Calculated properties

With TASK on r²SCAN geometries, we obtain for AlAs (F-43m) with Zn on 3.12% of the Al sites (6.8×10²⁰ cm⁻³) (periodic array of neutral dopants, at the undoped r2SCAN lattice, no spin-orbit coupling) (remark: not checked against measurements) a calculated energy gap of the pure host crystal of 2.452 eV.

Calculations on boron-doped P6₃mc GaN with 1.39% substitution on the gallium sublattice (6.1×10²⁰ dopant atoms/cm³) (periodic neutral impurities, r2SCAN lattice of the undoped host, spin-orbit coupling neglected) with r2SCAN (remark: not checked against measurements) yield a calculated energy gap of the pure host crystal of 2.326 eV and a calculated eigenvalue gap between occupied and empty bands of the doped system on the k-mesh used of 2.302 eV.

Calculations on crystalline ZnSe (F-43m) containing 6.25 Sb_Se impurities per hundred Se sites (1.4×10²¹ cm⁻³) (periodic neutral impurities, r2SCAN lattice of the undoped host, spin-orbit coupling neglected) with HSE06 on r²SCAN geometries (remark: not checked against measurements) yield a calculated energy gap of the pure host crystal of 2.377 eV.

With TASK on r²SCAN+rVV10 geometries, we obtain for Zr-doped 2H-MoSe2 (P63/mmc) with 4.17% of Mo sites substituted (6.7×10²⁰ cm⁻³) (non-SOC calculation, bulk layered phase, ordered array of charge-neutral dopants, undoped lattice constants from r2SCAN+rVV10) (remark: not checked against measurements) a calculated energy gap of the pure host crystal of 1.223 eV.

With LAK on r²SCAN+rVV10 geometries, we obtain for Zr-doped 2H-MoS2 (P63/mmc) with 4.17% of Mo sites substituted (7.7×10²⁰ cm⁻³) (non-SOC calculation, bulk layered phase, ordered array of charge-neutral dopants, undoped lattice constants from r2SCAN+rVV10) (remark: not checked against measurements) a calculated energy gap of the pure host crystal of 1.080 eV.

Calculations on BP (F-43m) with Cd replacing 1.56% of the B atoms (6.7×10²⁰ cm⁻³) (periodic neutral impurities, r2SCAN lattice of the undoped host, spin-orbit coupling neglected) with HSE06 on r²SCAN geometries (remark: not checked against measurements) yield a calculated energy gap of the pure host crystal of 1.963 eV.

With r2SCAN, we obtain for cubic BN (F-43m) with S at 3.12% of the N positions and a dopant density of 2.7 × 10²¹ /cm³ (periodic neutral impurities, r2SCAN lattice of the undoped host, spin-orbit coupling neglected) (remark: not checked against measurements) a calculated energy gap of the pure host crystal of 4.990 eV.

Calculations on carbon-doped P6₃mc InN with 1.39% substitution on the indium sublattice (4.5×10²⁰ dopant atoms/cm³) (neutral dopant array, unrelaxed cell (undoped r2SCAN lattice), site symmetry m, SOC off) with LAK on r²SCAN geometries (remark: not checked against measurements) yield a calculated energy gap of the pure host crystal of 0.345 eV.

Calculations on 3C-SiC (F-43m) with O on 3.12% of the C sites (1.5×10²¹ cm⁻³) (periodic array of neutral dopants, at the undoped r2SCAN lattice, site symmetry 3m, no spin-orbit coupling) with LAK on r²SCAN geometries (remark: not checked against measurements) yield a calculated energy gap of the pure host crystal of 2.134 eV.

With TASK on r²SCAN geometries, we obtain for Zn2SnO4 (P4122) with a 6.25% Hf fraction on the Sn sublattice (7.7×10²⁰ cm⁻³) (periodic neutral impurities, r2SCAN lattice of the undoped host, spin-orbit coupling neglected) (remark: not checked against measurements) a calculated energy gap of the pure host crystal of 2.894 eV and a calculated eigenvalue gap between occupied and empty bands of the doped system on the k-mesh used of 2.970 eV.

With r2SCAN, we obtain for diamond (Fd-3m structure) in which indium substitutes for 3.12% of the carbon atoms (5.5×10²¹ impurities per cubic centimeter) (periodic neutral impurities, r2SCAN lattice of the undoped host, spin-orbit coupling neglected) (remark: not checked against measurements) a calculated energy gap of the pure host crystal of 4.331 eV.

Calculations on AlSb (F-43m) with Sn on 3.12% of the Al sites (5.4×10²⁰ cm⁻³) (periodic array of neutral dopants, at the undoped r2SCAN+rVV10 lattice, no spin-orbit coupling) with TASK on r²SCAN geometries (remark: not checked against measurements) yield a calculated energy gap of the pure host crystal of 2.083 eV.

Calculations on Cl-doped 2H-MoSe2 (P63/mmc) with 1% of Se sites substituted (3.2×10²⁰ cm⁻³) (bulk layered material, dopants in the neutral charge state, periodically repeated, pristine-host r2SCAN+rVV10 cell, 3m point symmetry at the dopant site, without SOC) with LAK on r²SCAN+rVV10 geometries (remark: not checked against measurements) yield a calculated energy gap of the pure host crystal of 1.063 eV.

With LAK on r²SCAN geometries, we obtain for CdTe (F-43m) with Br replacing 6.25% of the Te atoms (9.0×10²⁰ cm⁻³) (neutral dopant repeated periodically, cell clamped at the dopant-free r2SCAN+rVV10 lattice, SO coupling ignored) (remark: not checked against measurements) a calculated energy gap of the pure host crystal of 1.411 eV.